Calculated properties

HSE06 on r2SCAN geometries predicts that an H atom (neighbours Zn at 1.65 Å (which has 4 O), Zn at 2.11 Å (3 O), In at 2.25 Å (3 O); nearest O at 2.65 and 2.71 Å) at an O vacancy holding one H (charge 0; as H on metal; the missing O was bonded to 1 In and 3 Zn; nearest metals In at 1.6 Å, Zn at 2.2 Å, Zn at 2.3 Å, Zn at 3.0 Å and In at 3.2 Å) in InGaZnO4 (amorphous) (remark: not checked against measurements; a learned potential made the glass; it may ionize in a larger cell; this form is never the stable one in HSE06) has a ¹H a_iso of 158 MHz, a ¹H hyperfine interaction along the principal axis of weakest coupling of 150 MHz, a second-strongest principal hyperfine coupling to the hydrogen-1 nucleus of 151 MHz and a ¹H hyperfine coupling tensor principal component (largest in magnitude) of 174 MHz.